We ran PBEsol on r2SCAN geometries on bismuth diffusion by exchange with a vacancy in dititanium nitride (P4$_{2}$/mnm) (on the Ti sublattice, in a pair with one Ti vacancy) (remark: not checked against measurements; the host rearranges differently round the pair and the lone vacancy) and found that its solute–vacancy binding energy (positive = attractive) is 2.80 eV.
When an arsenic antisite on the boron site (As$_\text{B}$) in cubic boron arsenide (total spin moment of 1 μB in the +1 charge state and 0 μB in the 0 charge state) is calculated with HSE06, the ΔQ (+1/0) is 0.68 amu^½ Å and the largest atomic displacement between the +1 and 0 charge states is 0.04 Å.
We ran r2SCAN on an O atom (bonded to 2 In and 1 Ga; 3.34 Å from the defect) at an O vacancy holding one H (charge +1; as H on metal; the missing O was bonded to 1 In and 2 Ga; nearest metals Ga at 1.8 Å, Ga at 1.9 Å, In at 2.4 Å, Ga at 3.2 Å and Ga at 3.5 Å) in a-In–Ga–Zn–O with cation ratio In:Ga:Zn = 1:4:1 (remark: such values missed their lab check; a learned potential made the glass) and found that its ¹⁷O quadrupolar coupling constant C_Q is 5.39 MHz and its electric field gradient asymmetry parameter is 0.21.
We ran PBEsol on HSE06 geometries on the boron-magnesium pair (B$_\text{C}$–Mg$_\text{Si}$) in 4H-silicon carbide (4H polytype, charge -2, spin 1/2, on the quasi-cubic site of C and the quasi-cubic site of Si, about C3v symmetry, nucleus: B with 3 Si at 1.89 to 1.90 Å and 1 Mg at 2.21 Å, part of the defect and with the most spin) and found that its isotropic ¹¹B hyperfine coupling constant is 30.6 MHz, its ¹¹B anisotropic hyperfine constant b (A∥ = a + 2b) is 29.3 MHz, its ¹¹B nuclear quadrupole coupling eQV_zz/h is 2.31 MHz and its site spin magnetisation (Voronoi-cell integration) is 0.467 electrons.
When the dissociation of adsorbed (CH3)2NNH2 into adsorbed CH3N(CH2)NH2 and H on Cl-precovered Ru(0001) (5.9 Cl atoms per nm²) (1.02 nm² cell) is calculated with harmonic transition-state theory on rev-vdW-DF2 (remark: this method missed its lab check on clean surfaces' barriers; any barrier to entering the layer is left out; may be too fast, as any rise to the separated fragments isn't counted), the log₁₀ of the reaction probability per gas-surface collision at 300 °C, without blocking by the layer is 0.0.
When Bi/Na-substituted BaTiO$_{3}$ in the perovskite structure (1 Ba-site Bi and 1 Ba-site Na per 8 f.u.) (most stable configuration found, fully relaxed cell, monoclinic Cm, pseudocubic a ≤ b ≤ c, monodomain, constant strain, T = 0 K) is calculated with r2SCAN+rVV10 with PBEsol's Born charges and ε∞ (remark: this method missed its lab check; a very soft mode makes the permittivity uncertain along one axis; functionals give different space groups; the cell is polar, so this may be a frozen ferroelectric's response; its force constants are noisier than usual), the smallest principal component of the static permittivity tensor is 19.5, the second-largest principal static dielectric constant is 443 and the highest principal value of the static permittivity tensor is 580.
When an O atom (bonded to 4 Zn; 2.87 Å from the defect) at interstitial H (charge -1; as H on metal; nearest metals Zn at 1.6 Å, Zn at 1.7 Å, Zn at 2.7 Å, Zn at 2.9 Å and Zn at 3.0 Å) in gallium zinc oxide (amorphous, 1 Ga per 5 Zn) is calculated with HSE06 on r2SCAN geometries (remark: such values missed their lab check; a learned potential made the glass; usually not the lowest form at this charge; includes a lasting rearrangement of the glass), the ¹⁷O quadrupolar coupling constant C_Q is -2.07 MHz.
We ran CCSD(T)//ωB97X-D3(BJ) on the gas-phase dissociative electron attachment e⁻ + SiF3(NEt2) → SiF2(NEt2) + F⁻ (remark: not checked against measurements) and found that its thermochemical threshold E$_{th}$(0 K) is 3.71 eV.
We ran r2SCAN-D4/SMD//B3LYP-D4 on the Si-H bond cleavage of cluster Si(CH$_{3}$)$_{3}$-H (H-rich SiC or SiCO model) by HF$_{2}$⁻(aq) (direct reaction in 1 M etchant without forming an adduct, 3 extra explicit solvent waters) (remark: this method missed its lab check) and found that its Gibbs free energy of association of the separated reactants into the reactant complex at 25 °C is 24.0 kJ mol⁻¹, its Gibbs free energy of activation for Si–F bond formation, Si–H bond cleavage and H transfer at 25 °C relative to the separated reactants is 88.3 kJ mol⁻¹ and its ΔG$_{PC}$ relative to isolated reactants (T = 25 °C) is -58.7 kJ mol⁻¹.
When the reaction Ir(C2H4)2(Cp)* → Ir(C2H4)(Cp)* + C2H4* on Ir(211) precovered with 5.5 H per nm² (surface cell area 1.82 nm²) is calculated with rev-vdW-DF2 (remark: this method missed its lab check on clean surfaces' barriers; an adsorbate's ring lies on the surface, and has nearly left its metal), the transition-state energy relative to the adsorbed reactant is 0.37 eV.
We ran HSE06 on Ta on Hf's site next to Zr on Hf's site in monoclinic HfO2 (P21/c) (charge -1, spin 1, about C1 symmetry, nucleus: Ta with 7 O at 2.10 to 2.26 Å, part of the defect and with the most spin) (remark: transition-metal guests' couplings missed their lab check; the orbital term is left out, and may be large; the isotropic part lacks core polarization; in a test radical the isotropic part was over 25% off the all-electron value) and found that its axial component b of the ¹⁸¹Ta hyperfine tensor (A∥ = A$_{iso}$ + 2b) is -19.2 MHz.
When the vapor-phase conversion of MoI$_{4}$ to Mo(CH$_{3}$CH(CH$_{3}$)O)I3 by protonolysis with CH$_{3}$CH(CH$_{3}$)OH (byproduct HI) is calculated with r2SCAN-D4//ωB97X-D3(BJ) (remark: the same calculation in ωB97M-V missed its lab check on transition metals' reaction enthalpies), the heat of reaction ΔH at 298 K is 13.5 kJ mol⁻¹.